Calculated properties

Crystal; Symmetry; Case; Functional; Electron work function [eV]
Ga7AuCa2; P4mm, #99; (100) face, top layer CaAuGa3, then CaGa4; r2SCAN; 4.00
CaPdTeO6; P-31c; (10-10) surface, ending in Pd (out of PdTe) over half a plane of O, half a plane of O, Te (out of PdTe) and Ca2O4; r2SCAN; 6.33
Mn2Hf; P6_3/mmc, #194; (10-11) face, top layer HfMn, then Mn; r2SCAN; 3.99
In6Y11Ge4; I4/mmm, #139; (101) face, top layer 2 In, then Y; r2SCAN; 3.57
W3P; I-42m, #121; (101) face, top layer 2 P, then W; r2SCAN; 4.64
Sm2Li2Ge3; Cmcm, #63; (100) face, top layer Sm2Li2Ge3, then Sm2Li2Ge3; r2SCAN; 3.67
Sc4N3; R-3m, #166; (0001) face, top layer Sc, then N; r2SCAN; 4.71
half-Heusler CoTiAs; -; (111) face, top layer As, then Co; r2SCAN; 5.03
TlAuNa4; Fmmm, #69; (011) face, top layer Na, then Na and Na; r2SCAN; 2.44
Ni3Ge; I4/mmm, #139; (112) face, top layer Ni3Ge, then Ni3Ge; r2SCAN; 4.92
Y2Co3Ni; R-3m; (0001) surface, ending in Y over 3 Co; r2SCAN; 2.30
cubic antiperovskite AgMn3N; -; (111) face, top layer Mn3Ag, then N; r2SCAN; 4.38